Calculated properties

| Formula | Space group | Case | Theory | Remark | Result | experiment |
|---|---|---|---|---|---|---|
| trigonal NScSnTi | P-3m1, #164 | - | r2SCAN meta-GGA | - | formation energy -1.29 eV/atom | - |
| LuNi2 Laves phase | Fd-3m, #227 | - | optPBE-vdW | - | incompressibility 126 GPa | - |
| tetragonal C2OTi6 | P42/mnm, #136 | - | PBEsol+DMFT | - | largest paramagnetic-state d-shell local moment at long times 0.126 μB; instantaneous d-shell moment (maximum over sites) 1.591 μB; m*/m_band 1.192 | - |
| WO3 | P4/nmm | +4.5% shear strain between [100] and [001] | BLYP | - | computed Eg^dir 0.703 eV | unstrained WO3 (P21/c): smallest direct gap = 3.5 eV (direct optical gap, photoelectrochemical) |
| TiMnO4 | P21/c | +1% biaxial strain in the (001) plane | r2SCAN meta-GGA | - | lattice constant a 5.416 Å; b-axis lattice constant 4.554 Å; c lattice constant 5.325 Å; mass density 4.633 g/cm³; mean distance to the closest neighbouring atom 1.896 Å; d_min(Mn–first shell) 1.881 Å | - |
| tetragonal FeIr2Nb | P4/mmm, #123 | - | MACE-MPA-0 (machine-learned potential) | - | incompressibility 278 GPa | - |
| MoOs3 | Pmmn | on the lattice of CrOs3 | r2SCAN meta-GGA | - | DOS near EF (about ±0.2 eV) 0.690 states/eV per atom | - |
| orthorhombic FeMnNiPt | Pmmm, #47 | - | DFT-LDA | - | DOS near EF (about ±0.4 eV) 1.085 states/eV per atom; largest atomic spin magnetic moment 2.885 μB | - |
| TaCo2Al5 | I4/mmm | at 1.5 GPa | DFT (PBEsol) | - | atomic volume 13.3 Å³/atom | - |
| Nb3Cr3Ge2 | R32 | - | DFT-LDA | doubtful: it includes the strain energy of another functional's geometry | formation energy -0.20 eV/atom | - |
| Au4InGaAl2S8 | Amm2 | - | r2SCAN meta-GGA | - | formation energy -0.55 eV/atom | - |
| C15 Cr2Nb | - | +2% uniaxial strain along [110] | SevenNet-0 (machine-learned potential) | - | elastic strain energy 1.335 meV/atom; σ (uniaxial, tension positive) 1.739 GPa | - |
| orthorhombic FeIr4Rh | Amm2, #38 | - | PBEsol+DMFT | - | largest paramagnetic-state d-shell local moment at long times 1.700 μB; instantaneous d-shell moment (maximum over sites) 2.383 μB; m*/m_band 1.951 | - |
| monoclinic H2LuO2S2Y | Pm, #6 | - | DSH | - | computed bandgap energy 4.43 eV | - |
| tetragonal GeSn4Te5 | I4, #79 | - | DFT (PBEsol) | - | atomic volume 30.0 Å³/atom | - |
| orthorhombic CoLa2Sn | Pnma, #62 | - | HSE12s | - | computed bandgap energy 0.00 eV | - |
| CaMn2P2 | I4/mmm | spins alternating (100) planes | DFT (PBEsol) | - | computed bandgap energy 0.00 eV | - |
| Ni2AuAgSn4 | P2/m | - | WC | - | DOS near EF (about ±0.2 eV) 0.451 states/eV per atom | - |
| monoclinic CaCoF5 | C2/m, #12 | - | CAM-B3LYP | - | net spin moment 0.00 μ_B/atom | - |
| Tl2Sc2As2O | I4/mmm | - | SevenNet-0 (machine-learned potential) | doubtful: it includes the strain energy of another functional's geometry | formation energy -1.23 eV/atom | - |
| Nb4TiC3 | P63/mmc | at 4 GPa | r2SCAN meta-GGA | - | DOS near EF (about ±0.4 eV) 0.616 states/eV per atom | - |
| orthorhombic PdV6W | Fmmm, #69 | - | DFT (PBEsol) | - | DOS near EF (about ±0.4 eV) 0.917 states/eV per atom | - |
| tetragonal CaHfNb2O8 | I-4m2, #119 | - | r2SCAN meta-GGA | - | CBM effective mass 0.84 m₀ | - |
| monoclinic HfO5PbSi | C2/c, #15 | -1.5% biaxial strain in the (100) plane | DFT (PBEsol) | - | atomic volume 13.2 Å³/atom | - |